| crystal | space group | functional | remark | mixing enthalpy with respect to Fm-3m SrSnF6 and Fm-3m SrGeF6 [meV/atom] |
|---|---|---|---|---|
| orthorhombic Sr3SnGe2F18 | Immm, no. 71 | WC | doubtful: it includes the strain energy of another functional's geometry | 3.729 |
| orthorhombic Sr3Sn2GeF18 | Immm, no. 71 | HSE03 | doubtful: it includes the strain energy of another functional's geometry | 3.410 |